DFT results

Q: What does r2SCAN give for LaMg3Zn2 [C2/m]?
A: The plasma energy is 3.92 eV, the v_F,rms is 4.68 ×10⁵ m/s, the ρλ is 16.1 ×10⁻¹⁶ Ω m², the min. plasma freq. is 3.09 eV, the largest principal plasma frequency is 4.45 eV and the ρλ product along the best axis is 12.0 ×10⁻¹⁶ Ω m².

Task: estimate the r2SCAN result for Nb6WAl [Amm2].
Answer: plasma energy 4.02 eV, v_F,rms 3.80 ×10⁵ m/s, ρλ 12.8 ×10⁻¹⁶ Ω m², min. plasma freq. 3.25 eV, largest principal plasma frequency 4.94 eV and ρλ product along the best axis 8.81 ×10⁻¹⁶ Ω m²